DFT results

Formula  Case  Theory  Remark  Result
interstitial H near the interface of nitrided SiO2 on the polar faces of 4H-SiC  0.2 Å into the amorphous SiO2 from interface 2, the C face, (000-1), of 4H-SiC against nitrided SiO2, bonded to 1 N at charge +1, bonded to 1 C at charge -1  r2SCAN  one site in one model; a metastable level in HSE06; includes a wider rearrangement of the stack; its rebonding leaves an atom further out short of a bond; the same calculation in HSE06 missed its lab check  (+1/0) charge transition level above the VBM of 4H-SiC 1.04 eV; (0/-1) charge transition level above the VBM of 4H-SiC 1.18 eV
hydroxylated hexagonal La2O3(0001) surface at a coverage of 10.0 OH nm⁻²  O atom (bonded to H and C, and to La of the surface; accepting 2 H bonds from O, donating an H bond to O) of intact adsorbed iPrOH, coverage 0.83 per nm²  HSE06 ΔSCF on r2SCAN+rVV10 geometries  its lab check passed, but had no case like this; one of several forms of this termination; the surface is metastable, as it has a lower form; the substrate's O line converged slowly; a little less sure, as it converged slowly  O 1s chemical shift referenced to the substrate's own O 1s line 3.81 eV
4H-SiC  Be_Si-P_Si, 4H polytype, charge 0, spin 1/2, on the hexagonal site of Si and the quasi-cubic site of Si, about C1 symmetry, nucleus: Be with 3 C at 1.81 to 1.87 Å, part of the defect, 2.28 Å from the atom with the most spin  PBEsol on HSE06 geometries  -  ⁹Be isotropic hyperfine interaction constant a 0.05 MHz; ⁹Be dipolar HFC constant A_dip (A∥ = A_iso + 2A_dip) -1.13 MHz; ⁹Be quadrupole coupling constant 1.44 MHz; spin density integrated over the atom's Voronoi cell 0.052 electrons
beta-Ga2O3 (010) (clean surface)  As atom (in AsH2; bonded to 2 H, and to 2 Ga of the surface) of reacted AsH3 (split into AsH2 (on Ga) and H (on O)), coverage 0.73 per nm²  HSE06 ΔSCF on r2SCAN+rVV10 geometries  its lab check passed, but had no case like this; the surface is metastable, as it has a lower form; its calibration, in a metal, may not carry over; other products may be lower  binding energy E_b of the arsenic 3d5/2 level with respect to the vacuum level of the surface without adsorbates (calibrated to one measured line) 48.37 eV
GaP  N_P-O_P, charge 0, spin 1/2, about Cs symmetry, nucleus: O with 3 Ga at 1.98 to 2.00 Å, part of the defect, 3.08 Å from the atom with the most spin  HSE06  -  net p-electron spin within the atom's projector augmented-wave sphere 0.026 electrons
elementary step CH3(ads) → CH2(ads) + H(ads) on IrAl(110) terminated by both Al and Ir, at CH3 precoverage of 7.8 nm⁻²  1.02 nm² cell  harmonic transition-state theory on rev-vdW-DF2  this method missed its lab check on clean surfaces' barriers  200 °C forward rate constant, log10(k/s⁻¹) 7.7; 300 °C forward rate constant, log10(k/s⁻¹) 8.7; 400 °C forward rate constant, log10(k/s⁻¹) 9.3; log10 of the backward rate constant in site⁻¹ s⁻¹ at 300 °C and unit coverages 5.0
luzonite-type Ga0.75Al0.25As  Er_Al, an ordered alloy  HSE06  -  only stable charge state 0.00 e
adsorbate-free Co (0001) facet  O atom (bonded to C, and to 2 Co of the surface) of intact adsorbed tBuCOOH, coverage 1.19 per nm²  RPBE ΔSCF on r2SCAN+rVV10 geometries  not checked against measurements  core-level O 1s binding-energy shift (relative to O bonded to C in gaseous tBuCOOH, after adding the adsorbate-free surface's work function) -0.39 eV